With LDA, we obtain for wurtzite GaN with substitutional Mg on 6.25% of cations, charge-compensated by N vacancies on 2.08% of the N sublattice (stress-free, one quasi-random Ga45Mg3N47 cell) (remark: the same calculation in r2SCAN+rVV10 missed its lab check) an optical permittivity perpendicular to c of 5.90 and an optical permittivity along c of 6.16.
Calculations on a Mo atom (bonded to O and 4 Cl, and to O of the surface) of intact adsorbed MoOCl4 on 0.25 ML O(hcp)/Ru(0001)-(2×2) (coverage 0.99 per nm²) with PBEsol ΔSCF on r²SCAN+rVV10 geometries (remark: not checked against measurements; at best metastable, as a reacted form is lower; less sure for a transition metal in a compound) yield a core-level Mo 3d5/2 binding-energy shift (relative to Mo bonded to O and 4 Cl in gaseous MoOCl4, after adding the adsorbate-free surface's work function) of -4.74 eV.
Calculations on an O atom (bonded to C and Mo) of intact adsorbed Mo(CO)6 on (2×2)-O_fcc/Ir(111) at θ_O = 0.25 (coverage 0.98 per nm²) with RPBE ΔSCF on r²SCAN+rVV10 geometries (remark: not checked against measurements; partly dissociated, with a bond stretched by over 18%; at best metastable, as a reacted form is lower; a bond of the surface opens) yield a core-level O 1s binding-energy shift (relative to O bonded to C in gaseous hexacarbonylmolybdenum, after adding the adsorbate-free surface's work function) of -1.55 eV.
Calculations on Au interstitial in a-Ti37Al27C36 (relaxed from the largest voids, mean over sites) with PBEsol on r²SCAN geometries (remark: not checked against measurements; a learned potential made the glass) yield a solution energy (against bulk Au) of -0.58 eV.
With PBEsol, we obtain for the band of the Si-O stretch of OH bonded to Si (mixed with the bend of OH bonded to Si; motion of the slab's own bonds; 2 modes per cell) at the reacting site before the step Mo(CO)6 → Mo(CO)5* + CO on α-cristobalite SiO2(101) surface with 4.9 single silanol groups per nm² (1.6 nm² cell) (remark: not checked against measurements; rough, from few k-points) an infrared intensity (per cell, summed over both in-plane directions) of 310 km/mol.
Calculations on the reaction AlMe3 → AlMe2* + Me* (AlMe3 = trimethylaluminium) at a full inhibitor layer of butanethiol (bound by BuSH → C4H9* + S* + ½ H2; 2.7 per nm²), less one molecule per cell, on bare W(110) surface (1.48 nm² cell, gas at 10 Pa) with transition-state theory on optB88-vdW//r²SCAN+rVV10 (remark: not checked against measurements; from a constrained structure, not a true saddle; the product can fall back, so it assumes a further step that takes 1 s; with estimated vibrations) yield a log10 of the net rate per site in s⁻¹, ignoring competing reactions (150 °C) of 2.9, a log10 of the net rate per site in s⁻¹, ignoring competing reactions (250 °C) of 2.2 and a log10 of the net rate per site in s⁻¹, ignoring competing reactions (350 °C) of -0.2.
Calculations on an O atom (bonded to H and C) of gaseous 1-dimethylamino-2-methyl-2-propanol (Hdmamp) (isolated molecule) with r²SCAN ΔSCF on r²SCAN+rVV10 geometries yield a core-level O 1s binding energy (from the vacuum level, calibrated to one measured line) of 537.72 eV, a core-level O 1s binding-energy shift (relative to O bonded to 2 H in gaseous H2O) of -2.18 eV, an initial-state part of the O 1s shift (relative to O bonded to 2 H in gaseous H2O) of -0.63 eV and a final-state (screening) part of the O 1s shift (relative to O bonded to 2 H in gaseous H2O) of -1.55 eV.
With r2SCAN, we obtain for ZrO2:La,Ti (antipolar Pbca, La = 12.5% of cations, Ti = 6.25% of cations, compensating V_O = 3.12% of O sites) (stress-free, one quasi-random Zr26La4Ti2O62 cell) (remark: not checked against measurements; the polar phase is strongly distorted) an energy relative to the polar Pca21 phase of -15.3 meV per formula unit.